rhombohedral AgBiP2Se6 (space group No. 148), oxygen on the selenium site, frac. coords [0.0, 0.37, 0.63], Wyckoff symbol 18f by r2SCAN+rVV10 with HSE06 band edges => zero-phonon line for hole capture in charge state -2 1.49 eV, lattice relaxation energy for hole capture by the -2 charge state 0.65 eV, mean phonon energy Eph for capture of a hole by the -2 charge state 24 meV, classical energy barrier for hole capture by multiphonon emission at charge -2 0.28 eV, vertical emission energy for radiative hole capture by the -2 state 0.85 eV, emission linewidth at room temperature for hole capture by the -2 charge state 0.45 eV
tetragonal Sr3Te2S (space group No. 139), nitrogen on the tellurium site by r2SCAN+rVV10 with HSE06 band edges => ZPL (e⁻ capture at q = 0) 1.43 eV, Franck-Condon shift dFC for capture of an electron by a center of charge 0 0.72 eV, average phonon energy ⟨ħω⟩ for electron trapping at a defect of charge 0 16 meV, lower bound on the electron–phonon coupling strength (Huang–Rhys S) for electron capture at defect charge 0 46.1, classical barrier for nonradiative electron capture in the 0 charge state 0.17 eV, Eem (radiative e⁻ capture, initial charge 0) 0.70 eV
tetragonal ZnCN2 (space group No. 122), nitrogen-on-zinc antisite defect by r2SCAN with HSE06 band edges => ZPL (e⁻ capture at q = 0) 3.27 eV, Franck-Condon shift dFC for capture of an electron by a center of charge 0 0.59 eV, average phonon energy ⟨ħω⟩ for electron trapping at a defect of charge 0 62 meV, lower bound on the electron–phonon coupling strength (Huang–Rhys S) for electron capture at defect charge 0 9.5, classical barrier for nonradiative electron capture in the 0 charge state 3.03 eV, Eem (radiative e⁻ capture, initial charge 0) 2.68 eV
orthorhombic CaBi2Ta2O9 (space group No. 36), oxygen monovacancy, crystallographic site 4a located at 0, 0.33, 0.43 by r2SCAN with HSE06 band edges (remark: further charges may be stable) => zero-phonon line for hole capture in charge state +1 3.69 eV, lattice relaxation energy for hole capture by the +1 charge state 1.16 eV, mean phonon energy Eph for capture of a hole by the +1 charge state 57 meV, lower bound to the Huang-Rhys S factor for hole capture at a centre in charge state +1 20.5, classical energy barrier for hole capture by multiphonon emission at charge +1 1.37 eV, vertical emission energy for radiative hole capture by the +1 state 2.53 eV
monoclinic BaMo3O10 (space group No. 14), oxygen monovacancy, at (0.11, 0.61, 0.66) on a 4e lattice site by r2SCAN with HSE06 band edges (remark: further charges may be stable) => zero-phonon line for hole capture in charge state +1 2.87 eV, lattice relaxation energy for hole capture by the +1 charge state 0.87 eV, mean phonon energy Eph for capture of a hole by the +1 charge state 79 meV, classical energy barrier for hole capture by multiphonon emission at charge +1 1.15 eV, vertical emission energy for radiative hole capture by the +1 state 2.00 eV, emission linewidth at room temperature for hole capture by the +1 charge state 0.65 eV
rhombohedral KTbS2 (space group No. 166), interstitial sulfur by r2SCAN+rVV10 with HSE06 band edges (remark: further charges may be stable) => ZPL (e⁻ capture at q = +1) 2.73 eV, Franck-Condon shift dFC for capture of an electron by a center of charge +1 0.47 eV, average phonon energy ⟨ħω⟩ for electron trapping at a defect of charge +1 29 meV, lower bound on the electron–phonon coupling strength (Huang–Rhys S) for electron capture at defect charge +1 16.3, classical barrier for nonradiative electron capture in the +1 charge state 2.69 eV, Eem (radiative e⁻ capture, initial charge +1) 2.26 eV
2H-WSe2 (space group No. 194), titanium interstitial by HSE (remark: further charges may be stable) => zero-phonon line for hole capture in charge state +1 1.10 eV, lattice relaxation energy for hole capture by the +1 charge state 0.05 eV, vertical emission energy for radiative hole capture by the +1 state 1.05 eV, emission linewidth at room temperature for hole capture by the +1 charge state 0.12 eV
tetragonal AgCu2PSe4 (space group No. 121), terbium on the silver site by r2SCAN with HSE06 band edges (remark: further charges may be stable) => ZPL (e⁻ capture at q = +2) 0.63 eV, Franck-Condon shift dFC for capture of an electron by a center of charge +2 0.18 eV, average phonon energy ⟨ħω⟩ for electron trapping at a defect of charge +2 16 meV, lower bound on the electron–phonon coupling strength (Huang–Rhys S) for electron capture at defect charge +2 11.1, classical barrier for nonradiative electron capture in the +2 charge state 0.28 eV, Eem (radiative e⁻ capture, initial charge +2) 0.45 eV
triclinic C28H16Cu2FeN12 (space group No. 2), hydrogen monovacancy, Wyck. 2i, x/a = 0.17, y/b = 0.49, z/c = 0.91 by r2SCAN+rVV10 with HSE06 band edges => zero-phonon line for hole capture in charge state -1 1.67 eV, lattice relaxation energy for hole capture by the -1 charge state 0.50 eV, vertical emission energy for radiative hole capture by the -1 state 1.17 eV, emission linewidth at room temperature for hole capture by the -1 charge state 0.40 eV
monoclinic Sr2(CN2)Cl2 (space group No. 12), nitrogen monovacancy by r2SCAN with HSE06 band edges => zero-phonon line for hole capture in charge state 0 4.09 eV, lattice relaxation energy for hole capture by the 0 charge state 1.07 eV, mean phonon energy Eph for capture of a hole by the 0 charge state 100 meV, classical energy barrier for hole capture by multiphonon emission at charge 0 2.12 eV, vertical emission energy for radiative hole capture by the 0 state 3.02 eV, emission linewidth at room temperature for hole capture by the 0 charge state 0.79 eV
BaSr3F8 (space group Pm-3m), Sr vacancy by r2SCAN with HSE06 band edges (remark: further charges may be stable) => ZPL (e⁻ capture at q = -1) 5.56 eV, Franck-Condon shift dFC for capture of an electron by a center of charge -1 2.65 eV, average phonon energy ⟨ħω⟩ for electron trapping at a defect of charge -1 47 meV, lower bound on the electron–phonon coupling strength (Huang–Rhys S) for electron capture at defect charge -1 56.3, classical barrier for nonradiative electron capture in the -1 charge state 0.80 eV, Eem (radiative e⁻ capture, initial charge -1) 2.91 eV
monoclinic La2ZnPdO6 (space group No. 14), nitrogen on the oxygen site, at (0.26, 0.71, 0.04) on a 4e lattice site by r2SCAN with HSE06 band edges => zero-phonon line for hole capture in charge state -1 2.01 eV, lattice relaxation energy for hole capture by the -1 charge state 0.50 eV, mean phonon energy Eph for capture of a hole by the -1 charge state 45 meV, lower bound to the Huang-Rhys S factor for hole capture at a centre in charge state -1 11.1, classical energy barrier for hole capture by multiphonon emission at charge -1 1.14 eV, vertical emission energy for radiative hole capture by the -1 state 1.51 eV